Simulation summary

When InB3SbAs3 (Pm) is calculated with r2SCAN meta-GGA (remark: without LO-TO splitting), the ω$_{max}$(Γ) is 659 1/cm.